First-principles data

Q: What does r²SCAN give for Ge1 O1 Th1 [Cmcm, No. 63]?
A: The density is 9.59 g/cm³, the cohesive energy is 6.66 eV/atom and the states at Fermi level is 0.165 per eV per atom.

Q: What does r²SCAN give for the (110) surface of Ta2Re5GeB2 [P4/mbm]?
A: The surface energy is 2.35 J/m2.

Task: estimate the r²SCAN+rVV10 result for Br2 I2 Na2 Pd5 Si1 [I4/mmm, No. 139].
Answer: formation energy -0.76 eV/atom

Q: What does HSE06 give for Cu2 In2 Li2 Na1 S10 Tl3 [C2, No. 5]?
A: The theoretical least direct gap is 1.13 eV and the theoretical band gap with spin-orbit coupling is 1.15 eV.

Q: What does r²SCAN give for H2 Mg1 O4 Pt1 [C2/c, No. 15]?
A: The bulk modulus is 98 GPa.

Task: estimate the r²SCAN+rVV10 result for the (0001) surface plane of Cs1 Na1 Se2 [P6_3/mmc, No. 194].
Answer: semilocal ionisation energy 3.03 eV and semilocal electron affinity 2.23 eV

Task: estimate the an optimally tuned hybrid (PBE-based, with a spin-orbit correction) result for Be3 Cd1 Te4 [I-42m, No. 121].
Answer: theoretical excess of the least direct gap over the band gap, by the optimally tuned hybrid 0.02 eV

Task: estimate the r²SCAN result for C3 Hf1 Nb3 [I4_132, No. 214].
Answer: formation energy -0.74 eV/atom